r2SCAN+rVV10 predicts that Sr8Sb4OF2 (I4/mmm) has a hole effective mass in the ab plane of 0.34 m₀ and an effective hole mass along the crystallographic c axis of 26 m₀.
r2SCAN+rVV10 shifted to the HSE06 gap predicts that CaGa2Te4 (Cccm) has a theoretical absorption onset energy minus bandgap of 1.26 eV, a direct optical absorption onset E_onset at 10 μm⁻¹ of 2.49 eV, a 589 nm absorption coefficient due to k-conserving transitions of 0.45 per μm and an ideal PCE at 0.5 μm absorber thickness (direct transitions only) of 6.9 %.
r2SCAN gives Bi2Ca2O2Se3 (C2/m) a DOS effective mass md* of the conduction band of 0.87 m₀, an effective density of states in the conduction band at 300 K of 2e+19 cm⁻³, an E_CB2 − E_CB1 of 1.27 eV, a hole effective mass mh* of 0.37 m₀, a valence-band density-of-states effective mass of 0.48 m₀ and a NV (300 K) of 8.3e+18 cm⁻³.
r2SCAN predicts that C3GeHf4 (P63/mmc) has an unscreened Drude plasma frequency ħω_p of 4.54 eV, a minimum unscreened ħω_p over polarizations of 4.10 eV, a lowest plasmon excitation energy of 20.25 eV, an αs (opaque sample) of 47 %, a visible transmittance T_vis at a film thickness of 10 nm of 28 % and a hyperbolic bandwidth of 0.00 eV.